First-principles data

| compound | symmetry | functional | average Bader volume per Ca atom [Å^3] | average Bader volume per Ag atom [Å^3] | average Bader volume per In atom [Å^3] |
|---|---|---|---|---|---|
| Ag2Ca2In | No. 15 | DFT-r2SCAN | 15.6 | 29.6 | 34.9 |